Q: What does r2SCAN+D4 give for PH4F [R3m]?
A: The net magnetic moment is 0.0 μB/atom.

Q: What does HSE06 give for hexagonal CaCd(CO3)2 [P-6, #174]?
A: The net magnetic moment is 0.0 μB/atom.

Q: What does r2SCAN+U give for orthorhombic Mn2MoCl6 [Pnnm, #58]?
A: The net magnetic moment is 0.7 μB/atom.

Task: estimate the PBE result for tetragonal YBi2O4Br [P4/mmm, #123].
Answer: net magnetic moment 0.0 μB/atom

Task: estimate the r2SCAN result for rhombohedral CdTiO3.
Answer: net magnetic moment 0.0 μB/atom

Task: estimate the PBE result for tetragonal NaBe4As3 [P4/mmm, #123].
Answer: net magnetic moment 0.0 μB/atom

Q: What does PBE give for Ca2(BH4)3H [Pm]?
A: The net magnetic moment is 0.0 μB/atom.

Task: estimate the r2SCAN result for tetragonal La2Rh2Cd [P4/mbm, #127].
Answer: net magnetic moment 0.0 μB/atom

Q: What does HSEsol give for tetragonal Cs3Sr2H7 [I4/mmm, #139]?
A: The net magnetic moment is 0.0 μB/atom.

Task: estimate the r2SCAN+D4 result for P3NF6 [P63/m].
Answer: net magnetic moment 0.0 μB/atom

Q: What does r2SCAN give for orthorhombic Ac2Mn2O7 [Cmcm, #63] (remark: the magnetic order is undecided)?
A: The net magnetic moment is 0.0 μB/atom.

Task: estimate the r2SCAN result for triclinic LuMo6AsS7 [P1, #1].
Answer: net magnetic moment 0.0 μB/atom